At the DFT-r2SCAN level, the (11-20) face of Nb3BiNa9K3O16 [R3m] shows an E_surf of 0.67 J m-2.
At the DFT-r2SCAN level, the (301) face of PbOs4Sb12 [Im-3] shows an E_surf of 0.87 J m-2.
At the HSE06+D3 level, Cd2Ca2As2Te [R-3m] shows a total magnetic moment per atom of 0.00 μB/atom.
At the DFT-r2SCAN level, Pt7Rh7Ni2Ta4 [P4/mmm] shows a shear modulus μ of 125 GPa and an E-modulus of 325 GPa.
According to DFT-r2SCAN, Hg8Cu16Si7PoTe32 [P-42m] has a total magnetic moment per atom of 0.00 μB/atom.
According to DFT-r2SCAN, the (001) surface of Lu2Mo3O12 [P-421m] has an E_surf of 0.62 J m-2.
At the r2SCAN+D4 level, SbOCl [Pnma] shows a calculated smallest valence-to-conduction band separation at the same k-point of 3.41 eV.
At the r2SCAN+U level, HoMnO3 [Pnma] shows an E_f of -3.08 eV/atom.
According to RPBE, the (100) surface of CrTaO4 [I41md] has a RPBE-calculated carbon adsorption energy ΔE_C* of 5.75 eV.
According to DFT-r2SCAN, the (118) surface of MgZnSe2 [P-4m2] has an ionisation energy of 5.98 eV.
According to DFT-r2SCAN, Bi7Cs3O9Te3 [P63] has a compression modulus of 19 GPa.
According to HSEsol, Sr5O9As2 [P1] has a total magnetic moment per atom of 0.00 μB/atom.
At the DFT-r2SCAN level, Zr2Se [P4/nmm] shows a crystal density of 6.71 g/cc, a cohesion energy of 5.62 eV/atom and a DOS at the Fermi level of 0.535 per eV per atom.
At the DFT-r2SCAN level, the (100) face of Co2MnV [Fm-3m] shows an E_surf of 2.82 J m-2.
At the DFT-r2SCAN level, vanadium(II) fluoride [Pnma] shows a weighted surface energy of the Wulff shape of 0.73 J m-2, a surface area fraction of the dominant form on the equilibrium crystal shape of 41 %, a flatness of the crystal's equilibrium form of 1.37, an elongation of the equilibrium crystal shape of 1.2, a Wulff crystal sphericity of 0.90 and an E_f of a 5 nm nanoparticle of -2.911 eV/atom.
At the DFT-r2SCAN level, C14 Co2Mg [P63/mmc] shows a highest magnetic moment on any atom of 1.87 μB, a net magnetization of 0.95 T, a Fermi-level spin polarization magnitude of 61 % and an energy of the lowest non-ferromagnetic order relative to the ferromagnetic state of 66 meV per magnetic atom.